Simulation summary

- HfZr$_{2}$SnSe$_{8}$ (P-3m1), neutral vacant Hf site, 48 atoms per supercell, pure elements as reference: r²SCAN+D3(BJ) (remark: doubtful: the cell, or its vacuum, may be too small for this result) formation energy E$_{f}$ 6.99 eV
- ordered Ba$_{0.75}$Sr$_{0.25}$Au (Im-3m), neutral Sr interstitial, 32 atoms per supercell, pure elements as reference: r2SCAN meta-GGA formation energy E$_{f}$ 2.63 eV
- CaMg$_{6}$Y$_{2}$ (P-31m), neutral vacant Ca site, 54 atoms per supercell, pure elements as reference: OFR2 (remark: doubtful: it includes the strain energy of another functional's geometry) formation energy E$_{f}$ 1.37 eV
- MgGa$_{2}$Al$_{2}$ (I4/mmm), neutral Mg antisite on the Al site, 45 atoms per supercell, pure elements as reference: AM05 (remark: doubtful: it includes the strain energy of another functional's geometry) formation energy E$_{f}$ -0.13 eV
- ZrGaAl (Pnma), neutral Zr-on-Ga antisite, 24-atom cell, from the pure elements: HSE06 hybrid DFT (remark: doubtful: it includes the strain energy of another functional's geometry) formation energy E$_{f}$ 3.34 eV
- La$_{2}$Cu$_{3}$Al (P6$_{3}$/mmc), neutral Cu antisite on the Al site, 36 atoms per supercell, pure elements as reference: r2SCAN meta-GGA formation energy E$_{f}$ 1.01 eV
- Ga$_{3}$N$_{2}$As (P3m1), neutral vacant As site (site 1 of 2), 36 atoms per supercell, pure elements as reference: r2SCAN meta-GGA formation energy E$_{f}$ -1.64 eV
- Mo$_{5}$Cr$_{3}$N$_{8}$ (Pmm2), neutral C in an interstitial position, 32 atoms per supercell, pure elements as reference: HSE06 hybrid DFT (remark: doubtful: it includes the strain energy of another functional's geometry) formation energy E$_{f}$ 2.63 eV
- Sr$_{2}$Au$_{3}$Bi (Fmmm), neutral Au interstitial, 36 atoms per supercell, pure elements as reference: DFT (PBEsol) formation energy E$_{f}$ 0.80 eV
- RuPt2 (I4/mmm), neutral Ru vacancy, 27-atom cell, Ru-rich: r²SCAN+SOC formation energy E$_{f}$ 0.63 eV
- Cd5HgSe5Te (Cm), neutral Se vacancy (site 5 of 5), 36-atom cell, from the pure elements: DFT (PBEsol) formation energy E$_{f}$ 2.02 eV
- VO (P4/nmm), neutral H in an interstitial position, in the oxygen-rich limit, using a cell of 32 atoms: AM05 (remark: doubtful: it includes the strain energy of another functional's geometry) formation energy E$_{f}$ 1.34 eV